compound, symmetry, functional, result
LiLaO, P4/nmm, vdW-DF3-opt2, energy above competing phases 26 meV/atom; states at Fermi level 0.31 per eV per atom
MgV2B6, P6/mmm, r²SCAN, density 4.32 g/cm³; cohesive energy 5.91 eV/atom; states at Fermi level 0.25 per eV per atom